tetragonal Ru$_{2}$IrCuAl$_{4}$ (P4/mmm, no. 123), substitutional Cd on the Al site, sublattice concentration 1/16
functional: r²SCAN+SOC
N(E) within ~0.4 eV of E$_{F}$: 0.338 states/eV per atom

Hf2Zn3Ga (Fmmm), Al substituting for Zn (site 2 of 2), 1 in 18
functional: r2SCAN meta-GGA
N(E) within ~0.4 eV of E$_{F}$: 0.373 states/eV per atom

monoclinic Pb$_{6}$S$_{2}$SeTe$_{3}$ (C2/m, no. 12)
functional: r2SCAN meta-GGA
min. internuclear distance: 3.025 Å

Pb2HgSnTe4 (P2/m)
functional: HSE06 hybrid DFT
N(E) within ~0.4 eV of E$_{F}$: 0.205 states/eV per atom

hexagonal Fe$_{3}$Sn (P6$_{3}$/mmc, no. 194)
functional: PET-OMat-S (machine-learned potential)
ΔE$_{f}$: 0.03 eV per atom

orthorhombic TiAu$_{2}$Zn$_{2}$ (Cmcm, no. 63), (0 1 0) surface, 8.6 Å slab
functional: r²SCAN+SOC
surface energy: 1.19 J/m^2

trigonal BaMnPtO$_{6}$ (P312, no. 149), (11$\bar{2}$0) surface, 5.1 Å slab
functional: DFT (PBEsol)
IP: 5.88 eV

trigonal Ba$_{3}$ScIr$_{2}$O$_{9}$ (P$\bar{3}$m1, no. 164), substitutional K on the Ba site (site 1 of 2), sublattice concentration 1/6
functional: r2SCAN meta-GGA
substitution energy: 4.11 eV

TaRu6Ga5 (Cmmm), (010) surface, 6.4 Å film
functional: rMS-RPBEl
remark: doubtful: it includes the strain energy of another functional's geometry
surface energy: 1.90 J/m^2

Sc$_{2}$ZnGa, thin film exposing the (110) face, thickness ~9 Å, Au replacing the outermost Ga atoms
functional: HSE06 hybrid DFT
work function φ: 3.82 eV

trigonal RhCoNiAl$_{3}$ (P3m1, no. 156), (11$\bar{2}$0) surface, 8.2 Å slab
functional: optB88-vdW
remark: doubtful: it includes the strain energy of another functional's geometry
surface energy: 1.76 J/m^2

TiRhSi (Pnma), (100) surface, 12.4 Å film
functional: SCAN+rVV10
remark: doubtful: it includes the strain energy of another functional's geometry
surface energy: 2.83 J/m^2